Q: What does DFT-PBEsol give for Mg2SiGeO6 (space group Cm)?
A: The mixing energy relative to MgSiO3 and MgGeO3 in the C2/m structure is 11.56 meV atom⁻¹.